{"compound": "InGeSb2", "space_group": "R-3m", "method": "LDA", "calculated band gap [eV]": 0.00}
{"compound": "Li2MoOF5", "space_group": "Cm, monoclinic", "method": "revPBE0", "calculated band gap [eV]": 4.16}
{"compound": "YLuO3", "space_group": "R32, rhombohedral", "system": "on the lattice of YScO3", "method": "HSE06", "calculated band gap [eV]": 6.18}
{"compound": "Nb2Ta", "space_group": "C2/m, monoclinic", "method": "PBEsol+DMFT", "calculated band gap [eV]": 0.00}
{"compound": "Ag2AlSn", "space_group": "P4/mmm, tetragonal", "method": "HSE06", "calculated band gap [eV]": 0.00}
{"compound": "epsilon-Ag3Sn", "space_group": "Pmmn", "system": "+2% biaxial strain in the (001) plane, other dimensions held", "experiment": "unstrained Ag3Sn (Pmmn): band gap 0 eV (a metal, no gap)", "method": "WC", "calculated band gap [eV]": 0.00}
{"compound": "NbZrCN", "space_group": "R3m, rhombohedral", "method": "PBEsol", "calculated band gap [eV]": 0.00}
{"compound": "AlBiO3", "space_group": "C2/m, monoclinic", "system": "+2% biaxial strain in the (001) plane, other dimensions held", "method": "PBEsol", "calculated band gap [eV]": 2.53}